Tl2Ag2ZrSe4 in C2/m
functional: r2SCAN+rVV10
avg. Bader vol. (Tl): 29.1 Å³
avg. Bader vol. (Ag): 18.5 Å³
avg. Bader vol. (Zr): 13.9 Å³
avg. Bader vol. (Se): 28.6 Å³

ThRu2Ge2 in I4/mmm
functional: DFT (r2SCAN)
avg. Bader vol. (Th): 21.8 Å³
avg. Bader vol. (Ru): 18.4 Å³
avg. Bader vol. (Ge): 16.2 Å³

Ba2SmCu3O6 in P4/mmm
functional: r2SCAN+U
avg. Bader vol. (Ba): 23.7 Å³
avg. Bader vol. (Sm): 14.3 Å³
avg. Bader vol. (Cu): 13.9 Å³
avg. Bader vol. (O): 12.6 Å³

U3Np2PuN6 in C2/m
functional: DFT (r2SCAN)
avg. Bader vol. (U): 17.5 Å³
avg. Bader vol. (Np): 18.3 Å³
avg. Bader vol. (Pu): 18.4 Å³
avg. Bader vol. (N): 11.9 Å³

TaH2 in Fm-3m
functional: DFT (r2SCAN)
avg. Bader vol. (Ta): 13.4 Å³
avg. Bader vol. (H): 4.8 Å³

Cs3RhO3 in Cmcm
functional: r2SCAN+rVV10
avg. Bader vol. (Cs): 33.9 Å³
avg. Bader vol. (Rh): 21.3 Å³
avg. Bader vol. (O): 16.8 Å³

Hf4RuRh3 in I4/mmm
functional: DFT (r2SCAN)
avg. Bader vol. (Hf): 13.2 Å³
avg. Bader vol. (Ru): 21.2 Å³
avg. Bader vol. (Rh): 21.0 Å³

LiBi3O4At2 in Amm2
functional: DFT (r2SCAN)
avg. Bader vol. (Li): 3.9 Å³
avg. Bader vol. (Bi): 20.6 Å³
avg. Bader vol. (O): 15.1 Å³
avg. Bader vol. (At): 46.1 Å³

Cu13Ge2 in P-1
functional: DFT (r2SCAN)
avg. Bader vol. (Cu): 11.6 Å³
avg. Bader vol. (Ge): 14.5 Å³

Cs2NaLi3Sb2 in Pm
functional: r2SCAN+rVV10
avg. Bader vol. (Cs): 46.0 Å³
avg. Bader vol. (Na): 11.4 Å³
avg. Bader vol. (Li): 4.6 Å³
avg. Bader vol. (Sb): 73.0 Å³

Sc6In3Ga in P21/m
functional: DFT (r2SCAN)
avg. Bader vol. (Sc): 14.2 Å³
avg. Bader vol. (In): 34.3 Å³
avg. Bader vol. (Ga): 32.8 Å³

CaY2O4 in Pnma
functional: DFT (r2SCAN)
avg. Bader vol. (Ca): 12.2 Å³
avg. Bader vol. (Y): 12.3 Å³
avg. Bader vol. (O): 14.9 Å³

GaNb(PO4)2(SO4) in Cc
functional: DFT (r2SCAN)
avg. Bader vol. (Ga): 6.5 Å³
avg. Bader vol. (Nb): 9.0 Å³
avg. Bader vol. (P): 2.8 Å³
avg. Bader vol. (S): 3.4 Å³
avg. Bader vol. (O): 15.9 Å³

MgTi11O20 in Cm
functional: r2SCAN+U
avg. Bader vol. (Mg): 4.8 Å³
avg. Bader vol. (Ti): 7.8 Å³
avg. Bader vol. (O): 14.3 Å³

Ba2Pd5In3 in Ibam
functional: DFT (r2SCAN)
avg. Bader vol. (Ba): 26.1 Å³
avg. Bader vol. (Pd): 23.9 Å³
avg. Bader vol. (In): 21.5 Å³

VNiP in P-62m
functional: DFT (r2SCAN)
avg. Bader vol. (V): 9.5 Å³
avg. Bader vol. (Ni): 10.7 Å³
avg. Bader vol. (P): 15.0 Å³